{"compound": "cubic ScRh2In", "space_group": "Fm-3m", "method": "r2SCAN", "N(EF) [per eV per atom]": 0.16}
{"compound": "PuReB4", "space_group": "Pbam", "method": "r2SCAN", "Bader volume averaged over Pu sites [Å^3]": 16.5, "Bader volume averaged over Re sites [Å^3]": 14.1, "Bader volume averaged over B sites [Å^3]": 8.0}
{"compound": "trigonal LiTlTcBr6", "space_group": "P-31c", "method": "r2SCAN+rVV10", "E(VB) − E(VB−1) in the spin channel of the valence-band maximum [eV]": 0.14}
{"compound": "LaFe2SnO6", "space_group": "P1", "method": "r2SCAN+U", "C44 [GPa]": 45.8, "C55 [GPa]": 53.2, "C66 [GPa]": 68.9, "C14 [GPa]": 2.6, "C15 [GPa]": 14.7, "C16 [GPa]": 4.5}
{"compound": "orthorhombic LaSc2NiRh2Sn3", "space_group": "Amm2", "method": "r2SCAN", "absorptive part of the interband relative permittivity at 3 eV": 17, "absorptive part of the interband relative permittivity at 5 eV": 9.4}
{"compound": "orthorhombic Ca4AlGe3", "space_group": "Pmm2", "method": "r2SCAN", "bare conduction-electron plasma energy Ep [eV]": 2.44, "smallest principal Drude plasma energy ħω_p [eV]": 0.84, "lowest volume plasmon energy Ep [eV]": 13.20, "solar absorptance of an opaque sample [%]": 58, "VLT (10 nm film) [%]": 33, "width of the hyperbolic region [eV]": 0.49}
{"compound": "hexagonal Ag3In5", "space_group": "P63/mcm", "method": "r2SCAN", "E_f [eV/atom]": 0.04}
{"compound": "Ti8Si", "space_group": "I4/mmm", "method": "r2SCAN", "C11 [GPa]": 196, "C12 [GPa]": 71.6, "C13 [GPa]": 98.8, "C33 [GPa]": 163, "C44 [GPa]": 70.0, "C66 [GPa]": 31.5}
{"compound": "tetragonal PdAuAl2", "space_group": "P4/mmm", "method": "r2SCAN", "width of the hyperbolic region [eV]": 0.00, "mean imaginary part of the interband dielectric function from 800 to 2500 nm": 14}
{"compound": "orthorhombic MgMnO2", "space_group": "Pmmn", "method": "r2SCAN+U", "E_f [eV/atom]": -2.49}
{"compound": "monoclinic KGd(SO4)2·H2O", "space_group": "P21/c", "method": "r2SCAN", "average Bader charge of K [e]": 0.91, "average Bader charge of Gd [e]": 2.33, "average Bader charge of H [e]": 0.64, "average Bader charge of S [e]": 4.09, "average Bader charge of O [e]": -1.41}
{"compound": "monoclinic MnGe2F6", "space_group": "C2/c", "method": "r2SCAN+U", "unsigned quadrupole coupling constant (QCC) of Ge [MHz]": 92.7, "highest Ge NQR frequency [MHz]": 15.1}